Simulation summary

At the HSE06 level, BaPbTa15O32 in R3 (remark: doubtful: the cell and its end members may not have kept one structure) shows a formation energy referenced to the R-3 phases of Ba2Ta15O32 and Pb2Ta15O32 of 1.341 meV atom⁻¹.